We ran PBEsol on HSE06 geometries on the point defect Na$_{\mathrm{Al}}$ in wurtzite AlN in P6$_{3}$mc, hexagonal (charge -1, spin 1/2, about Cs symmetry, nucleus: Al with 4 N at 1.88 to 1.90 Å, 4.57 Å from the atom with the most spin, mean of 2 alike) and found that its quadrupole coupling eQVzz/h of ²⁷Al is -2.02 MHz and its net spin on the atom (in its Voronoi cell) is 0.004 electrons.